Simulation summary

crystal & system & method & remark & quadrupole coupling constant e²qQ/h of ⁷⁵As [MHz] \\
\hline
gallium monoarsenide & O-Se pair (O_{As}–Se_{As}), charge +1, spin 1/2, about Cs symmetry, nucleus: As with 4 Ga at 2.45 to 2.46 Å, 6.22 Å from the atom with the most spin, mean of 2 alike & r2SCAN on HSE06 geometries & this charge is never the stable one; rough, as it's sensitive to the k-mesh & -6.37 \\